At the rev-vdW-DF2 with spin-orbit coupling level, a 5-layer stack of BN in Ab Ca Ab Ba Ac stacking (sites lettered from the bottom, anions in capitals) (remark: not checked against measurements) shows an avg. ESP at layer 2 atoms minus avg. ESP at layer 1 atoms (bottom-up numbering) of -103.1 mV, an avg. ESP at layer 3 atoms minus avg. ESP at layer 2 atoms (bottom-up numbering) of 136.0 mV, an avg. ESP at layer 4 atoms minus avg. ESP at layer 3 atoms (bottom-up numbering) of 5.2 mV and an avg. ESP at layer 5 atoms minus avg. ESP at layer 4 atoms (bottom-up numbering) of 105.1 mV.
According to RPBE, Si$_{2}$H$_{6}$ on the bare TiN(100) surface (molecularly adsorbed at 0.86 per nm²) has a shortest adsorbate–surface Si–N distance of 1.79 angstrom.
At the HSE06 on r2SCAN geometries level, an O atom (bonded to 1 In, 1 Ga and 2 Zn; 2.80 Å from the defect) at interstitial H (charge -1; as H on metal; nearest metals Zn at 1.6 Å, Zn at 1.9 Å, Zn at 2.8 Å, Zn at 3.0 Å and In at 3.1 Å) in amorphous 2:1:3 indium-gallium-zinc oxide (remark: such values missed their lab check; a learned potential made the glass; the structure isn't a minimum in HSE06; usually not the lowest form at this charge; the sign means little, as η is near 1) shows a C_Q(¹⁷O) of -2.81 MHz.
According to harmonic transition-state theory on r2SCAN+rVV10//rev-vdW-DF2, the reaction Al(C2H5)2Cl* → Al(C2H5)Cl* + C2H5* on Al/Ir-terminated IrAl(110) (remark: the same calculation in rev-vdW-DF2 missed its lab check on barriers) has a log10 of the rate constant of the forward reaction in s⁻¹ at 200 °C of 11.6, a log10 of the rate constant of the forward reaction in s⁻¹ at 300 °C of 11.8, a log10 of the rate constant of the forward reaction in s⁻¹ at 400 °C of 11.9, a 300 °C reverse rate constant per site at unit coverages, log10(k/s⁻¹) of 8.5 and a log10 of the reactive sticking coefficient at 300 °C of 0.0.